Calculated properties

## missing O atom with H added, near the boundary of amorphous Al2O3 on amorphous InGaZnO4, distance from interface 2 into the amorphous InGaZnO4: 2.5 Å
r²SCAN results
remark: one site in one model; the passivant doesn't stay bonded at the defect; its depth differs with its charge; this method missed its lab check
equilibrium O-H bond length, charge state +3: 0.970 Å
harmonic-approximation O-H stretch wavenumber ν̃ at q = +3: 3701 1/cm
anharmonic O–H stretching frequency, charge state +3: 3527 1/cm
harmonic O–deuterium stretch wavenumber, q = +3: 2694 1/cm
ν_anh(O-D), charge +3: 2601 1/cm